First-principles data

Crystal  Symmetry  Method  Density of states within about 0.2 eV of the Fermi energy [states/eV per atom]
TiWPt2Si4  P2/m  r2SCAN  0.382
KHf2Cl6  P-31m  PBEsol  0.839